At the PBEsol level, the (001) surface of rock-salt RbCl (Fm-3m) (9.8 Å film) shows an ionization energy of 6.05 eV.
According to PBE, a (11-20)-oriented CuCo surface (P-6m2, #187) (6.2 Å film) has a surface energy γ of 1.94 J/m^2.
At the r2SCAN+rVV10 level, $\mathrm{Sb_{Si}}$ (site 3 of 5) in ordered Ge$_{0.375}$Si$_{0.625}$ (P3m1, #156) (1 in 20) (remark: doubtful: it includes the strain energy of another functional's geometry) shows a substitutional energy of 1.02 eV.
At the r2SCAN level, a (100)-oriented MnP-type FeP surface (5.1 Å film) (remark: not the ground state) shows a DOS near E$_{F}$ (about ±0.2 eV) of 0.757 states/eV per atom, a degree of spin polarisation around E$_{F}$ of -61.36 % and a highest spin magnetic moment among all atomic sites of 1.784 Bohr magnetons.
At the LDA level, perovskite NiKF$_{3}$ (remark: doubtful: a missing or small moment may come from starting with too little spin, or none) shows a computed max. energy gap near E$_{F}$ of 2.390 eV and a computed highest occupied to lowest unoccupied eigenvalue gap of 0.000 eV. Measurements on it find a band gap of 6.2 eV (cubic perovskite, approximate value).
At the PBE level, a (111) film of Ni (about 10 Å thick) shows a work function Φ of 5.09 eV.
At the PBEsol+D3 level, a (010)-oriented ordered Mg$_{0.25}$Cd$_{0.75}$S surface (P2$_{1}$/m, #11) (5.7 Å film) shows a work function Φ of 4.66 eV.
At the PBEsol+D3(BJ) level, a (11-20)-oriented TlAgSe$_{2}$ surface (R3m, #160) (6.5 Å film) shows a computed lowest direct band-gap energy E$_{dir}$ of 0.216 eV.
According to r2SCAN, $\mathrm{N_{O}}$ (6-fold site) in WNiSr$_{2}$O$_{6}$ (I4/m, #87) (8.33% N) has a total spin magnetic moment of the cell of 3.059 Bohr magnetons and a highest spin magnetic moment among all atomic sites of 1.507 Bohr magnetons.
According to r2SCAN, $\mathrm{In_{Si}}$ (6-fold site) in GeSi$_{2}$N$_{4}$ (R3m, #160) (1 in 8) has a total spin magnetic moment of the cell of 1 Bohr magnetons and a highest spin magnetic moment among all atomic sites of 0.163 Bohr magnetons.
At the mBJ level, SnZrSr$_{2}$O$_{6}$ (I4/m, #87) shows a computed bandgap of 5.26 eV.
According to SevenNet-l3i5 (machine-learned potential), AlInO$_{3}$ (C2/m, #12) has a wavenumber of the lowest-lying optical phonon at the Brillouin zone centre (negative if imaginary) of 76.71 cm^-1.